FeBiTe [P21/c]; LAK; mean atomic volume 23.3 A^3/atom